DFT results

monoclinic Cd2Hg2SeSTe2 (space group Pm, monoclinic) by Stillinger-Weber (force field) → shear modulus (VRH average) 20.01 GPa, VRH Young's modulus 52.83 GPa, maximum zone-centre vibrational frequency of the computational cell 332.2 cm^-1, excess enthalpy over a mechanical mixture of Pm CdHgSeTe and Pm CdHgSTe -2.530 meV/atom, Poisson's ratio (Hill) 0.320, polycrystalline longitudinal elastic wave velocity vl 3.312 km/s
Na2AgAuSe2 (space group P-6m2), on the lattice of Na2AgAuTe2 by v2-sregTM → mean density of states in a window of roughly ±0.2 eV centred on EF 0.049 states/eV per atom
rhombohedral Ge2O3 (space group R-3, rhombohedral) by r²SCAN+rVV10 → CBM effective mass 1.12 m_e
cubic AuCoP (space group F-43m, cubic) by DFT-HSE06 → atomic volume 15.7 Å³ per atom
monoclinic Rb4HClBr2 (space group P2/m, monoclinic), -1% [001] uniaxial strain by CHGNet 0.3.0+D3(BJ) (machine-learned potential) (remark: without LO-TO splitting) → ω_max(Γ) 524 cm^-1
monoclinic Ba2AgAuSb2 (space group Pc, monoclinic) by DFT-r2SCAN → atomic volume 31.7 Å³ per atom
PdAl2F6 (space group Fm-3m) by DFT-r2SCAN → formation enthalpy -1.32 eV atom⁻¹
SrSnSe2 (space group Cm) by DFT-r2SCAN → mh* (harmonic average over directions) 0.161 m_e
tetragonal MgCd3O4 (space group P-4m2, tetragonal) by DFT-r2SCAN → formation enthalpy -1.59 eV atom⁻¹
rhombohedral In3Al2P2Sb3 (space group R3m, rhombohedral) by DFT-r2SCAN → D_calc 4.735 g/cm^3, mean nearest-neighbour distance 2.619 Å, unit-cell edge length a 4.331 Å, unit-cell edge length c 53.47 Å, average distance from the Al site to its 4 nearest neighbors 2.626 Å
In3GaN2As2 (space group Cm), +0.5% biaxial strain in the (010) plane by DFT-HSE06 → E_strained − E_unstrained 0.540 meV/atom, mean in-plane stress (negative in compression) 0.892 GPa
monoclinic Ba2CuNiO4 (space group C2/m, monoclinic) by DFT-r2SCAN (remark: without LO-TO splitting) → ω_max(Γ) 574 cm^-1